{"compound": "surface dissociation step SiH2N(CH3)2* + * → SiHN(CH3)2* + H* on Ni/Si-terminated NiSi(111)", "method": "rev-vdW-DF2", "remark": "not checked against measurements", "energy change of the surface reaction, each species adsorbed on its own [eV]": -0.47}